crystal  space group  system  theory  E_f [eV]
Sn2TaSSe5  Cm, No. 8  neutral F_i defect, 27-atom cell, from the pure elements  rVV10  -2.3